Hf2SSeTe2 (Pm, #6) / r2SCAN+rVV10 / formation energy per atom -1.3 eV atom⁻¹